Crystal & Space group & Case & Method & Change in volume [%] \\
\hline
Pt$_2$Pd$_3$Si$_4$ & P3m1, #156 & at 2.5 gigapascals & r2SCAN meta-GGA & -1.852 \\
Ba$_2$Sc$_2$O$_5$ & P4/mmm, #123 & at 3 gigapascals & HSE06 hybrid DFT & -2.473 \\